Simulation summary

Q: What does transition-state theory on r2SCAN+rVV10 give for (1-ethyl-1,4-cyclohexadiene)(ethylbenzene)ruthenium adsorbed on a full inhibitor layer of bis(dimethylamino)dimethylsilane (bound by SiMe2(NMe2)2 → SiC4H12N* + C2H6N*; 1.1 per nm²), less one molecule per cell, on bare TiN(100) surface (1.78 nm² supercell, gas pressure 10 Pa) (remark: not checked against measurements; with estimated vibrations)?
A: The lg θ_eq for molecular adsorption at 250 °C, with no reactions considered is -2.4.